Calculated properties

clean m-HfO2(-111), surface Hf atom (bonded to 6 O, and to Br of the adsorbate; 1.3 Å below the adsorbate-free surface's top heavy atom; one of 2 alike) beside reacted Br2 (split into Br (on Hf) and Br (on O)), surface coverage 0.76 nm⁻² / r2SCAN+rVV10 (remark: other products may be lower) / shortest bond length Hf-O: 2.04 Å / longest bond length Hf-O: 2.20 Å / bond length Hf-Br (to the adsorbate): 2.72 Å